Simulation summary

Task: estimate the HSE06 on r²SCAN geometries result for an O atom (bonded to 3 In and 1 Ga; 3.54 Å from the defect) at interstitial H (charge +1; as a hydroxyl; nearest metals Zn at 2.3 Å, Zn at 2.4 Å, Zn at 2.5 Å, In at 2.5 Å and In at 2.7 Å) in amorphous-phase InGaZnO4 (remark: such values missed their lab check; a learned potential made the glass).
Answer: electric quadrupole coupling constant C_Q of the O-17 nucleus 2.30 MHz